PBEsol run on Hf₄WC₅ in R3̄m, neutral vacancy on the Hf sublattice (site 2 of 2), 30 atoms/cell finished: DOS near E_F (about ±0.4 eV) = 0.377 states/eV per atom
PBEsol run on A15 Nb₃Ga, In dopant on a Ga site, 1 out of 8 finished: DOS near E_F (about ±0.4 eV) = 1.232 states/eV per atom
LDA run on Cu2Sb in P4/nmm, Pb substituting for Sb, 25% Pb finished: DOS near E_F (about ±0.4 eV) = 0.308 states/eV per atom
PBE run on Ga5AlN5P in P3m1, O substituting for N (site 1 of 5), 6.67% O finished: DOS near E_F (about ±0.4 eV) = 0.101 states/eV per atom
r2SCAN run on W₃Mo₅N₈ in Cm finished: DOS near E_F (about ±0.4 eV) = 0.344 states/eV per atom
PBEsol run on Ru₂ZnGe in P4/mmm, neutral Zn-on-Ge antisite, 32 atoms/cell finished: DOS near E_F (about ±0.4 eV) = 0.938 states/eV per atom
r2SCAN run on Ta₃Nb₃Ru₂C₄ in P3̄m1 finished: DOS near E_F (about ±0.4 eV) = 0.510 states/eV per atom
PBEsol run on PdAu in R-3m, Ni substituting for Pd, under +1% of biaxial strain in the (0001) plane ({111} on the underlying cubic axes), 1 in 16 (remark: doubtful) finished: DOS near E_F (about ±0.4 eV) = 0.704 states/eV per atom, spin polarization near the Fermi level = -10.01 %
WC run on Fe3Co in P4/mmm, Mn substituting for Co, 25% Mn finished: DOS near E_F (about ±0.4 eV) = 0.841 states/eV per atom, spin polarization near the Fermi level = 21.13 %, total spin magnetic moment of the cell = 34.69 μB, highest spin moment of any atom = 2.441 μB
PBE run on Fe2B in I4/mcm, Mn substituting for Fe, 25% Mn finished: DOS near E_F (about ±0.4 eV) = 0.940 states/eV per atom, spin polarization near the Fermi level = 8.05 %, total spin magnetic moment of the cell = 5.531 μB, highest spin moment of any atom = 1.687 μB
LAK run on HfZrN₂ in P3̄m1, neutral vacancy on the Hf sublattice, 32 atoms/cell finished: DOS near E_F (about ±0.4 eV) = 0.254 states/eV per atom
r2SCAN run on NbSiC₂ in P6₃mc, neutral vacancy on the Nb sublattice, 32 atoms/cell finished: DOS near E_F (about ±0.4 eV) = 0.294 states/eV per atom
r2SCAN run on Zr₄TiN₅ in R3̄m, S dopant on a N site (site 2 of 3), S doping level: 6.67% finished: DOS near E_F (about ±0.4 eV) = 0.361 states/eV per atom
PBE run on SiSn in R3m, Ga dopant on a Si site (next to 3 Si and 1 Sn), Ga doping level: 25% finished: DOS near E_F (about ±0.4 eV) = 0.245 states/eV per atom
PBEsol run on NbNiSi in F4̄3m, Fe dopant on a Nb site, 1 out of 8 (remark: doubtful) finished: DOS near E_F (about ±0.4 eV) = 0.727 states/eV per atom, spin polarization near the Fermi level = -17.53 %
r2SCAN run on Be₃Ni in I4/mmm finished: DOS near E_F (about ±0.4 eV) = 0.237 states/eV per atom
rev-vdW-DF2 run on TiMo₂TaS₈ in Pmm2, As dopant on a S site (next to 1 Mo and 2 Ti), 1 out of 32 finished: DOS near E_F (about ±0.4 eV) = 0.496 states/eV per atom
PBEsol run on orthorhombic SRO finished: DOS near E_F (about ±0.4 eV) = 0.830 states/eV per atom
PBEsol run on B2 SrCd, In dopant on a Cd site, In doping level: 25% finished: DOS near E_F (about ±0.4 eV) = 0.652 states/eV per atom
PBEsol run on WMoSi₄ in Cmmm, neutral vacancy on the Si sublattice (next to 3 Mo, 5 Si and 2 W), 48 atoms/cell finished: DOS near E_F (about ±0.4 eV) = 0.248 states/eV per atom
rev-vdW-DF2 run on ZrTa₄C₅ in R3̄m finished: DOS near E_F (about ±0.4 eV) = 0.274 states/eV per atom
PBEsol run on hcp cobalt in P6₃/mmc finished: DOS near E_F (about ±0.4 eV) = 0.962 states/eV per atom, spin polarization near the Fermi level = -48.20 %, highest spin moment of any atom = 1.655 μB [lab value: ordered moment 1.72 μB (for Co, 0 K, neutron diffraction)]
PBE run on CoNiSi₄ in C2/m finished: DOS near E_F (about ±0.4 eV) = 0.215 states/eV per atom
PBE run on Mg₁₄HfSn in Amm2, neutral vacancy on the Mg sublattice (site 7 of 7), 32 atoms/cell finished: DOS near E_F (about ±0.4 eV) = 0.494 states/eV per atom